Calculated properties

In1 Pd2 W1 in P4/mmm | HSE06 | lowest zone-center optical phonon frequency (negative if imaginary): 88.68 cm-1
Ga1 Pt1 Rh2 in Cmmm | HSE03 | lowest zone-center optical phonon frequency (negative if imaginary): 42.52 cm-1
Ga5In3N6As2 in P3m1 | r2SCAN | lowest zone-center optical phonon frequency (negative if imaginary): 16.34 cm-1
ordered Cd0.5Zn0.5S0.5Se0.5 in P3m1, biaxially strained by -2.4% in the (0001) plane | PET-MAD-S 1.6 (machine-learned potential) | lowest zone-center optical phonon frequency (negative if imaginary): 25.06 cm-1
Hg1 S2 Sn1 in R-3m | HSE06 (remark: doubtful: it relaxed to a cell whose proportions differ from the given one's by over 8%) | lowest zone-center optical phonon frequency (negative if imaginary): 11.91 cm-1
C2 Mo2 Si1 Ti1 in P63/mmc | PBEsol | lowest zone-center optical phonon frequency (negative if imaginary): 81.49 cm-1 | e-ph resistivity at 300 K (I ∥ ab): 61.60 μΩ·cm | c-axis ρe-ph at 300 K: 103.7 μΩ·cm | electron-phonon coupling parameter: 1.170 | electron mean free path (EMFP) at 300 K: 1.677 nm
Cl4 Mo1 O1 Tl1 in C2, biaxially strained by -0.75% in the (100) plane | r²SCAN+rVV10 | lowest zone-center optical phonon frequency (negative if imaginary): 37.18 cm-1
In3Al3N2Sb4 in P3m1 | r2SCAN | lowest zone-center optical phonon frequency (negative if imaginary): -160.8 cm-1